Simulation summary

Task: estimate the CHGNet 0.3.0+D3(BJ) (machine-learned potential) result for Bi2 Se3 (Pnma) ((100) in-plane biaxial strain of +1%).
Answer: energy difference ΔE with respect to the unstrained lattice 0.531 meV atom⁻¹ and average in-plane stress (σ_xx + σ_yy)/2 (tensile > 0) 0.316 GPa

Task: estimate the r2SCAN+rVV10 result for demicheleite-(Br) (BiSBr) (Pnma) (+3.6% uniaxial strain along [010], other dimensions held).
Answer: energy difference ΔE with respect to the unstrained lattice 6.911 meV atom⁻¹ and tension-positive uniaxial stress 2.234 GPa

Task: estimate the RPBE result for Ni2GeSi (Pmc21) (-3.6% uniaxial strain along [100]) (remark: doubtful: it includes the strain energy of another functional's geometry).
Answer: energy difference ΔE with respect to the unstrained lattice 4.112 meV atom⁻¹

Task: estimate the PET-OMAD-S (machine-learned potential) result for Nb1 O6 Sr2 Ti1 (P4/mmm) ((110) in-plane biaxial strain of +3%).
Answer: energy difference ΔE with respect to the unstrained lattice 21.54 meV atom⁻¹ and average in-plane stress (σ_xx + σ_yy)/2 (tensile > 0) 8.836 GPa

Q: What does PET-MAD-S 1.6+D3(BJ) (machine-learned potential) give for 19H-SiC (P3m1) (-1.5% biaxial strain in the (0001) plane)?
A: The energy difference ΔE with respect to the unstrained lattice is 8.269 meV atom⁻¹ and the average in-plane stress (σ_xx + σ_yy)/2 (tensile > 0) is -8.877 GPa.

Q: What does PET-OMAD-S (machine-learned potential) give for wurtzite MgTe (P6_3mc) (uniaxial strain ∥ [1-100]: +3%, transverse dimensions constant)?
A: The energy difference ΔE with respect to the unstrained lattice is 4.686 meV atom⁻¹ and the tension-positive uniaxial stress is 1.484 GPa.

Task: estimate the PBE+D3(BJ) result for 1T-SnSSe ((0001) in-plane biaxial strain of +1%).
Answer: energy difference ΔE with respect to the unstrained lattice 1.878 meV atom⁻¹ and average in-plane stress (σ_xx + σ_yy)/2 (tensile > 0) 1.234 GPa

Task: estimate the PBEsol result for Al1 Cu2 In1 O4 (R-3m) (+3% uniaxial strain parallel to [0001]).
Answer: energy difference ΔE with respect to the unstrained lattice 11.53 meV atom⁻¹